formula & symmetry & system & functional & remark & highest zone-center phonon [cm-1] \\
\hline
CaAg2In & Fm-3m & at 1.5 GPa & DFT-PBEsol & without LO-TO splitting & 210 \\